## Ba$_2$SnS$_4$ (space group P2$_1$/m, monoclinic)
LDA results
remark: doubtful: it includes the strain energy of another functional's geometry
enthalpy of formation: -1.53 eV per atom

## Hf$_2$RhAl$_3$ (space group R$\bar{3}$m, rhombohedral)
OFR2 results
enthalpy of formation: -0.70 eV per atom

## GaAlBN$_3$ (space group Imm2, orthorhombic)
PBEsol results
enthalpy of formation: -0.89 eV per atom

## ScB4N5 (space group I-4m2)
MACE-MPA-0 (machine-learned potential) results
enthalpy of formation: -0.99 eV per atom